Computed values

double perovskite Sr2CaMoO6
functional: derived from HSE06, and from the study of self-trapping (r2SCAN, with the carrier's self-interaction removed), with any spin-orbit correction
theoretical band gap (including any spin-orbit correction) minus the self-trapped hole level depth: 1.72 eV

alpha-Al2O3 [R-3c]
functional: derived from HSE06, and from the study of self-trapping (r2SCAN, with the carrier's self-interaction removed), with any spin-orbit correction
theoretical band gap (including any spin-orbit correction) minus the self-trapped hole level depth: 5.82 eV

ZrO2 [P42/nmc]
functional: derived from HSE06, and from the study of self-trapping (r2SCAN, with the carrier's self-interaction removed), with any spin-orbit correction
theoretical band gap (including any spin-orbit correction) minus the self-trapped hole level depth: 3.86 eV

yttrium indium oxide YInO3 [P6_3cm]
functional: derived from HSE06, and from the study of self-trapping (r2SCAN+rVV10, with the carrier's self-interaction removed), with any spin-orbit correction
theoretical band gap (including any spin-orbit correction) minus the self-trapped hole level depth: 2.36 eV

Sr2CaWO6 [P21/c]
functional: derived from HSE06, and from the study of self-trapping (r2SCAN, with the carrier's self-interaction removed), with any spin-orbit correction
theoretical band gap (including any spin-orbit correction) minus the self-trapped hole level depth: 2.45 eV

Na2GeO3 [Cmc2_1]
functional: derived from HSE06, and from the study of self-trapping (r2SCAN, with the carrier's self-interaction removed), with any spin-orbit correction
theoretical band gap (including any spin-orbit correction) minus the self-trapped hole level depth: 2.94 eV

NaBi5Ta4O18 [Cm]
functional: derived from HSE06, and from the study of self-trapping (r2SCAN, with the carrier's self-interaction removed), with any spin-orbit correction
theoretical band gap (including any spin-orbit correction) minus the self-trapped hole level depth: 2.37 eV

titanium tin oxide Ti2SnO6 [P4_2/mnm]
functional: derived from HSE06, and from the study of self-trapping (r2SCAN, with the carrier's self-interaction removed), with any spin-orbit correction
theoretical band gap (including any spin-orbit correction) minus the self-trapped hole level depth: 2.08 eV

sodium indium selenide NaInSe2 [R-3m]
functional: derived from HSE06, and from the study of self-trapping (r2SCAN, with the carrier's self-interaction removed), with any spin-orbit correction
theoretical band gap (including any spin-orbit correction) minus the self-trapped hole level depth: 1.32 eV

dysprosium protactinium oxide DyPaO4 [P4/mmm]
functional: derived from HSE06, and from the study of self-trapping (r2SCAN, with the carrier's self-interaction removed), with any spin-orbit correction
remark: 4f levels left out
theoretical band gap (including any spin-orbit correction) minus the self-trapped hole level depth: 3.06 eV

CaGaO(BO3) [Ccc2]
functional: derived from HSE06, and from the study of self-trapping (r2SCAN, with the carrier's self-interaction removed), with any spin-orbit correction
theoretical band gap (including any spin-orbit correction) minus the self-trapped hole level depth: 3.44 eV

LiInGeO4 [Pnma]
functional: derived from HSE06, and from the study of self-trapping (r2SCAN, with the carrier's self-interaction removed), with any spin-orbit correction
theoretical band gap (including any spin-orbit correction) minus the self-trapped hole level depth: 2.35 eV

tantalum niobium oxide TaNbO5 [Pnma]
functional: derived from HSE06, and from the study of self-trapping (r2SCAN, with the carrier's self-interaction removed), with any spin-orbit correction
theoretical band gap (including any spin-orbit correction) minus the self-trapped hole level depth: 2.01 eV

barium tungsten oxide Ba3W2O9 [R-3c]
functional: derived from HSE06, and from the study of self-trapping (r2SCAN, with the carrier's self-interaction removed), with any spin-orbit correction
theoretical band gap (including any spin-orbit correction) minus the self-trapped hole level depth: 2.76 eV

LiNbO3-type LiTaO3
functional: derived from HSE06, and from the study of self-trapping (r2SCAN, with the carrier's self-interaction removed), with any spin-orbit correction
theoretical band gap (including any spin-orbit correction) minus the self-trapped hole level depth: 3.09 eV

AgGa5Se4S4 [P-42m]
functional: derived from HSE06, and from the study of self-trapping (r2SCAN, with the carrier's self-interaction removed), with any spin-orbit correction
theoretical band gap (including any spin-orbit correction) minus the self-trapped hole level depth: 1.30 eV